Task: estimate the SevenNet-l3i5 (machine-learned potential) result for BaCuO2 (barium cuprate) (P4/nmm).
Answer: lowest zone-center optical phonon frequency (negative if imaginary) -78.07 cm-1

Task: estimate the GGA-PBEsol result for Mo2W5 (R-3m) (at the lattice parameters of Ta2W5).
Answer: compression modulus 267 GPa

Q: What does r²SCAN give for Pb6CdSnS8 (P2/m)?
A: The formation energy per atom is -0.63 eV per atom.

Task: estimate the AM05 result for SrO6Br2 (C2/c).
Answer: formation energy per atom -0.79 eV per atom

Task: estimate the evGW0@PBEsol result for Zn3InAlSe6 (R3).
Answer: calculated Eg 2.45 eV

Task: estimate the r²SCAN result for Ta4As5 (I4/m).
Answer: volume 18.7 Å³/atom

Task: estimate the r²SCAN result for C4H7BrINO2 (Cc).
Answer: calculated Eg 2.70 eV

Task: estimate the HSE result for Ta3AgAu (Fmm2) (Fmm2 order).
Answer: DOS within ~0.4 eV of EF 0.462 states/eV per atom